DFT results

According to HSE06, hydrogen in an interstitial position in zinc-blende ZnS has a distance from the H atom to its nearest neighbour, S (charge +1) of 1.34 Å.